| Compound | Space group | Case | Theory | Remark | Result | experimental value |
|---|---|---|---|---|---|---|
| CH2CH2I(ads) on I-precovered Mo(110) with an I areal density of 5.3 × 10^14 cm⁻² | - | 1.12 nm² cell | optB88-vdW//rev-vdW-DF2 | the same calculation in rev-vdW-DF2 missed its lab check on clean surfaces; the layer rearranges into a higher form than its reference, and a lower one may exist; an adsorbed state may be short-lived | change in adsorption energy from the clean surface (positive if weaker) 0.60 eV | - |
| threefold-coordinated Si atom bonded to two N and one O, close to the Si4O5N2/Si(001) interface | - | 1.9 Å into the amorphous Si4O5N2 from interface 1, total charge 0, reaction: Si-H + H2S → Si-SH + H2 | HSE06 + transition-state theory with a kT/h prefactor | one path at one site in one model; an end point may not be fully relaxed; not checked against measurements | log10 of the zero-point-corrected forward rate per second (at 125 °C) -15.0; log10 of the zero-point-corrected forward rate per second (at 400 °C) -3.4 | - |
| Ga2O3 in the amorphous phase | - | O atom (bonded to 3 Ga; 3.86 Å from the defect) at interstitial H (charge +1; as a hydroxyl; nearest metals Ga at 2.3 Å, Ga at 2.4 Å, Ga at 2.4 Å, Ga at 2.5 Å and Ga at 2.9 Å) | DFT (r2SCAN) | such values missed their lab check; a learned potential made the glass | quadrupole coupling C_Q of ¹⁷O 5.33 MHz; field-gradient asymmetry η 0.55 | - |
| Ti | P63/mmc | (11-27) surface, unreconstructed, vicinal to (0001) | LDA on rescaled PBEsol geometries | not checked against measurements | work function 3.80 eV | Ti (phase not stated): work function 4.16 eV (thermal work function, thermionic) |
| decomposition of surface-bound SiH2I2 to surface-bound SiHI2 and H on Si-terminated PtSi(011) (b < a < c) bearing an Si precoverage of 15.8 per nm² | - | 1.58 nm² cell | RPBE//rev-vdW-DF2 | not checked against measurements; the surface itself rearranges; the layer rearranges into a lower form than its reference; an adsorbed state may be short-lived; the search may have missed a lower arrangement of the layer | reaction energy (each species adsorbed separately) -1.10 eV | - |
| adsorbed CH3CH2CH2CH2 → adsorbed CH3CH2CH2CH + adsorbed H on η2-CuAl(001) with Al/Cu termination, lattice axes labelled so that b < c < a | - | - | r²SCAN+rVV10//rev-vdW-DF2 | not checked against measurements | reaction energy (each species adsorbed separately) 0.72 eV | - |
| HfO2/SiO2 on strained Si0.75Ge0.25(001) lattice-matched in plane to Si | - | O atom (bonded to 1 Si at 1.57 Å and 1 Hf at 2.10 Å with an angle of 139°; 2.6 Å from the defect's centre; 1.8 Å into the amorphous SiO2 from the SiO2/HfO2 interface nearest the channel's lower face) at interstitial H (charge -1; 2.0 Å into the amorphous SiO2 from the Si0.75Ge0.25/SiO2 interface at the channel's lower face) in a stack | hybrid DFT (HSE06) | one small model of the interface; the alloy is an ordered stand-in; atoms move off their sites | intrinsic-atomic-orbital (IAO) charge of O (ground state) -0.90 e | - |
| Ta-N scission by OH⁻ at an oxidized Ta nitride surface (aqueous, cluster model TaO(OH)2-NHTaO(OH)2) | - | 3 further explicit waters, etchant at 1 mol/L, hydrolysis | LC-ωPBE-D3(BJ)/SMD//B3LYP-D4 | this method missed its lab check; the metal has fewer neighbors than in many solids, so may react far more easily than its film; the metal may hold too few waters; ωB97M-V's barriers on metals are below measured ones; forms with a further bridge, which can be much lower, were left out | Gibbs energy barrier at 25 °C (largest rise from the reactants or any minimum reached first) 45.3 kJ/mol; log10 of the Eyring rate per bond in s⁻¹ (25 °C, 1 mol/L of etchant) 4.8 | - |
| MgAl2O4 spinel | - | Ag-on-Mg substitution, with the pure elements as reservoirs | r²SCAN with HSE06 band edges | not checked against measurements | formation energy with Fermi level in mid gap 6.86 eV; most stable charge with Fermi level in mid gap -1 e | - |
| amorphous In-Ga-Zn oxide (In:Ga:Zn = 2:3:1) | - | In atom (bonded to 6 O at 2.08 to 2.41 Å) (the higher in coupling of 2 such), defect-free, quenched sample 5 | r²SCAN with semicore states | such values missed their lab check, which had only other elements; a learned potential made the glass | quadrupole coupling C_Q of ¹¹⁵In 422 MHz | - |
| the reaction HCOOH* → CHOH* + O* on Rh(111) precovered with 1.9 (Cp) per nm² | - | 1.57 nm² cell | rev-vdW-DF2 | this method missed its lab check on clean surfaces' barriers; the clean surface's cell may differ in width | energy of the transition state less that on the clean surface, both relative to the gas -0.06 eV | - |
| rutile SnO2 | P4_2/mnm, no. 136 | Hg-on-Sn substitution, charge 0, spin 1, about D2h symmetry, nucleus: Sn with 6 O at 2.04 to 2.07 Å, 3.75 Å from the atom with the most spin, mean of 4 alike | r²SCAN on HSE06 geometries | - | net spin on the atom (in its Voronoi cell) 0.001 electrons | - |
| otherwise H-terminated Si0.25Ge0.75(001)-(2×1) | - | band of the symmetric B-H stretch of BH2 bonded to two Si (one mode per cell) at the reacting site after the step B2H6(g) → BH3* + BH3(g) (at the two atoms of one dimer (bare Si and bare Si)), 2.5 nm² cell | rev-vdW-DF2 | not checked against measurements; the product may have lower forms | infrared intensity (per cell, field normal to the surface) 20 km/mol | - |
| (110) surface of silicon with every outermost atom terminated by a single hydrogen atom | - | etch step H2O2(g) → H2O (near the surface, with no covalent bond to it) + O (on the site's own Si and its neighbour H), with the surface's Si-H parted (the first reaction of H2O2 near the Si-Si back bond of (*Si)(*SiH)2SiH), 1.25 nm² cell | r²SCAN+rVV10 | - | zero-point correction to the activation barrier (from the adsorbed state) -0.10 eV; zero-point correction to the transition-state energy (relative to the separated reactants) -0.09 eV; zero-point correction to the adsorption energy before reaction 0.01 eV; zero-point correction to the reaction energy (from the separated reactants to the product) 0.09 eV | - |
| post-reaction complex of the ligand exchange Co(CH2CHCH2)(CO)3 + SiCl4 → CoCl(CO)3 + SiCl3CH2CHCH2 in the gas phase | - | singlet | ωB97X-V | - | total Hirshfeld charge on the first reactant's atoms 0.22 e | - |
| V_In–2H complex near the interface of a-HfO2 on a-In2O3 | - | 3.0 Å into the amorphous In2O3 from interface 1 | hybrid DFT (HSE06) | one site in one model; a metastable level; the glass itself may hold the carrier; includes a wider rearrangement of the stack; a broken-symmetry spin state; this method missed its lab check | transition level above valence band of amorphous In2O3 (+5/+4) 1.39 eV; transition level above valence band of amorphous In2O3 (+4/+3) 0.53 eV | - |
| monoclinic HfO2 | P21/c | Si on Hf's site next to interstitial Li, charge +1 | DFT (r2SCAN) | such values missed their lab check | initial-state O 1s binding-energy shift from the perfect crystal (one atom 1.5 Å from the defect's centre, the lower in value of 2 sorts there) 0.45 eV; initial-state O 1s binding-energy shift from the perfect crystal (one atom 1.5 Å from the defect's centre, the higher in value of 2 sorts there) 0.53 eV; initial-state O 1s binding-energy shift from the perfect crystal (one atom 2.0 Å from the defect's centre) -0.24 eV; initial-state O 1s binding-energy shift from the perfect crystal (one atom 2.5 Å from the defect's centre) 0.46 eV; initial-state O 1s binding-energy shift from the perfect crystal (one atom 2.7 Å from the defect's centre, the 3rd highest in value of 3 sorts there) -0.55 eV; initial-state O 1s binding-energy shift from the perfect crystal (one atom 2.7 Å from the defect's centre, the 2nd highest in value of 3 sorts there) 0.45 eV | - |
| monoclinic ZrO2 | P21/c | Ga on Zr's site next to interstitial F, charge -1, spin 1/2, about C1 symmetry, nucleus: Zr with 7 O at 2.09 to 2.29 Å and 1 F at 2.15 Å, 2.22 Å from the atom with the most spin | r²SCAN on HSE06 geometries | this charge is never the stable one; the isotropic part lacks core polarization; in a test radical the isotropic part was over 25% off the all-electron value | axial ⁹¹Zr hyperfine coupling b (A∥ = a + 2b) 0.72 MHz | - |
| amorphous oxide with a metal composition of In:Ga:Zn = 1:2:1 | - | O atom (bonded to 2 In and 2 Ga; 3.77 Å from the defect) at interstitial H (charge -1; as H on metal; nearest metals Ga at 1.6 Å, Ga at 1.8 Å, Ga at 2.8 Å, In at 3.0 Å and Ga at 3.2 Å) | DFT (r2SCAN) | such values missed their lab check; a learned potential made the glass; usually not the lowest form at this charge | quadrupole coupling C_Q of ¹⁷O -2.13 MHz; field-gradient asymmetry η 0.20 | - |
| elementary step SiClI2* + * → SiI2* + Cl* on Mo5Si3(110) with Si termination | - | - | RPBE//rev-vdW-DF2 | not checked against measurements | reaction energy (each species adsorbed separately) -1.07 eV | - |
| Ga7AlAs8 | F-43m | Pb on Ga's site, an ordered alloy, on the 4a site with 4 As neighbours at a mean 2.46 Å | hybrid DFT (HSE06) | - | distance from the Pb atom to its nearest neighbour, As (charge +1) 2.64 Å; displacement of the Pb atom from the lattice site (charge +1) 0.04 Å; distance from the Pb atom to its nearest neighbour, As (charge 0) 2.70 Å; displacement of the Pb atom from the lattice site (charge 0) 0.04 Å | - |
| surface reaction BH2N(C(CH3)(NCH3))(CH3)(ads) → BHN(C(CH3)(NCH3))(CH3)(ads) + H(ads) on Ru(0001) | - | - | r²SCAN+rVV10//rev-vdW-DF2 | the same calculation in rev-vdW-DF2 missed its lab check; a lower, chelated state may have been missed | activation barrier from the adsorbed reactant 0.15 eV | - |
| amorphous indium zinc oxide with an atomic In:Zn ratio of 2:1 | - | O atom (bonded to 2 In and 2 Zn; 2.62 Å from the defect) at interstitial H (charge -1; as H on metal; nearest metals Zn at 1.9 Å, In at 2.0 Å, Zn at 2.1 Å, Zn at 2.8 Å and In at 3.3 Å) | DFT (r2SCAN) | such values missed their lab check; a learned potential made the glass; usually not the lowest form at this charge | quadrupole coupling C_Q of ¹⁷O 2.45 MHz; field-gradient asymmetry η 0.54 | - |
| an Al vacancy near the interface of pseudomorphic Al0.5Ga0.5N on GaN(0001) | - | 6.0 Å into the Al0.5Ga0.5N from interface 2, the N face, (000-1), of GaN against Al0.5Ga0.5N, at a site bonded to 4 N | HISS | one site in one model; the same calculation in HSE06 missed its lab check | effective correlation energy U (charge -1) 0.57 eV; effective correlation energy U (charge -2) 0.34 eV | - |
| V-substituted SiGe (F-43m, 1.56% V occupancy on the Ge site, 3.7×10²⁰ cm⁻³) | - | ordered alloy, periodic array of neutral dopants, at the undoped r2SCAN lattice, no spin-orbit coupling | TASK on r²SCAN geometries | not checked against measurements | shift of the valence band edge on doping (aligned at the host's cores) -0.019 eV; spectral weight kept by the valence band edge 91 %; share of the valence band edge on V 6.3 %; spin splitting of the valence band edge (minority minus majority) 0.114 eV; shift of the conduction band edge on doping (aligned at the host's cores) 0.037 eV; spectral weight kept by the conduction band edge 91 % | - |
| tetragonal SrTiO3 | - | Ir-on-Ti substitution, charge +2, spin 3/2, about C1 symmetry, nucleus: Sr with 12 O at 2.66 to 2.83 Å, 3.37 Å from the atom with the most spin | hybrid DFT (HSE06) | some of the distortion may be the host's own | quadrupole coupling eQVzz/h of ⁸⁷Sr 13.8 MHz; field-gradient asymmetry η 0.20; net spin on the atom (in its Voronoi cell) 0.002 electrons; net s spin on the atom (in its PAW sphere) 0.001 electrons; net p spin on the atom (in its PAW sphere) 0.001 electrons; net d spin on the atom (in its PAW sphere) 0.001 electrons | - |
| Si(001)/nitrided SiO2/HfO2 stack | - | Hf atom (bonded to 5 O at 1.97 to 2.29 Å and 1 N at 2.25 Å; 2.1 Å into the amorphous HfO2 from the SiO2/HfO2 interface nearest the channel's upper face) in a stack | r²SCAN ΔSCF on HSE06 geometries | atoms' shifts narrowly missed their lab check; one small model of the interface; a final state kept from drawing electrons into an empty level; the frozen core made Hf's shifts 21% too large in test molecules | core-level Hf 4f binding-energy shift (relative to the mean line inside the amorphous HfO2) -0.51 eV | - |
| single Pd-for-Ir substitution 0.8 Å under the terminating Si plane of IrSi(011) | - | axes b < a < c | BEEF-vdW on rescaled rev-vdW-DF2 geometries | the same calculation in rev-vdW-DF2 missed its lab check on pure metals | substitution energy (Pd taken from solid Pd, Ir returned to solid Ir) -0.20 eV; segregation energy (from the like site 3.5 Å deep, negative if this site is favored) -0.24 eV | - |
| low-cristobalite SiO2(101) carrying 4.9 single (Q³) SiOH groups per 100 Å² | - | reaction O-Si(OEt)3* + O → O-Si(OEt)2(OCHMe)* + OH (hydrogen abstraction by a radical; following O-H* + Si(OEt)4 → O-Si(OEt)3* + EtOH; the grafted Si is bonded to one O of the surface), 1.63 nm² cell | r²SCAN+rVV10 | not checked against measurements | reaction energy (from the separated reactants to the separated products) -0.38 eV; reaction energy (from the separated reactants to the adsorbed products, before desorption) -0.58 eV; desorption energy of the gaseous product 0.20 eV | - |
| amorphous indium zinc oxide with an atomic In:Zn ratio of 1:5 | - | O atom (bonded to 4 Zn at 1.95 to 2.07 Å), defect-free, quenched sample 6 | r²SCAN with semicore states | such values missed their lab check; a learned potential made the glass | quadrupole coupling C_Q of ¹⁷O -4.25 MHz | - |
| free-standing La2O3 (0001) thin film of 4 cation layers (hexagonal, P-3m1) | - | indexed on a 3.9 × 3.9 × 6.1 Å cell, 2×2 cell, with 1 H2O taken up on each face per 53 Å² cell | LDA on r²SCAN+rVV10 geometries | the same calculation in r2SCAN+rVV10 missed its lab check; it may have no barrier to the lower form; only metastable | surface energy (mean of both faces, relative to the crystal and free H2O at 0 K) 0.61 J/m²; energy change from the bare film (per H2O taken up, negative if favorable) -1.193 eV | - |
| 2H-AlN | - | complex of an Y-on-Al substitution and a Ge-on-Al substitution, charge 0, spin 1/2, about C1 symmetry, nucleus: Al with 4 N at 1.87 to 1.90 Å, 3.17 Å from the atom with the most spin | hybrid DFT (HSE06) | this charge is never the stable one; the isotropic part lacks core polarization | isotropic ²⁷Al hyperfine coupling a 20.5 MHz; axial ²⁷Al hyperfine coupling b (A∥ = a + 2b) 1.66 MHz | - |